First-principles data

formula, symmetry, case, functional, result
CsCl-type ruthenium aluminide, -, -4.5% [001] uniaxial strain, DFT (r2SCAN), DOS within ~0.2 eV of E_F 0.696 states/eV per atom; average v_F 6.131 10⁵ m/s; energy relative to the unstrained structure 23.77 meV atom⁻¹; tension-positive uniaxial stress -13.17 GPa
cubic PbGe, F-43m, -, DFT-LDA, DOS within ~0.2 eV of E_F 0.155 states/eV per atom; average v_F 8.432 10⁵ m/s